DFT results

Crystal	System	Functional	Remark	Solution energy (taking up bixbyite Lu2O3 and giving off monoclinic HfO2) [eV per Lu]
slab model of the orthorhombic Pca21 HfO2 (100) surface (free-standing, 6 cation layers)	c as the polar axis, adsorbate-free 1×2 supercell of area 51 Å² containing 2 Lu_Hf and 1 V_O, dopants in the second cation layer from the surface	one-shot HSE06 on r²SCAN+rVV10 orbitals and geometries	not checked against measurements	0.471